Compound, Symmetry, Case, Theory, Remark, Surface energy [J/m²]
Cs10SbAsS8Cl4(100), "Imm2, orthorhombic", -, r2SCAN meta-GGA, -, 0.22
HfPt3 intermetallic, "Pmmn, orthorhombic", (001) surface, r2SCAN meta-GGA, -, 1.79
In3GeO6(130), "Cmc21, orthorhombic", -, r2SCAN meta-GGA, -, 0.52
Sr5Tl3 intermetallic, "I4/mcm, tetragonal", (105) surface, r2SCAN+rVV10, -, 0.60
Be2Sn2AsP3(110), "C2, monoclinic", -, r2SCAN meta-GGA, may be polar, 1.02
D019 Fe3Ge(11-20), -, -, r2SCAN meta-GGA, -, 1.81
V2CrRe, Fm-3m, (311) surface, r2SCAN meta-GGA, -, 3.33
TlHgSe, C2/m, (001) surface, r2SCAN meta-GGA, -, 0.17
Sc17B36Te(0001), "R-3m, rhombohedral", -, r2SCAN meta-GGA, -, 2.74
MgZr2O5, Cmcm, (001) surface, r2SCAN meta-GGA, -, 1.12
cubic zinc peroxide(100), -, -, r2SCAN meta-GGA, -, 0.80
Sc5Rh2Al4 intermetallic, "Pbam, orthorhombic", (041) surface, r2SCAN meta-GGA, -, 1.49
Mg3HgSe4 (magnesium mercury selenide), "P-43m, cubic", (110) surface, r2SCAN+rVV10, -, 0.55
TaPt3 intermetallic, "Pmmn, orthorhombic", (011) surface, r2SCAN+rVV10, -, 2.82
PrEuPd4, F-43m, (331) surface, r2SCAN meta-GGA, -, 1.24
Sc6GeTe5(10-1), "C2/m, monoclinic", -, r2SCAN meta-GGA, -, 0.47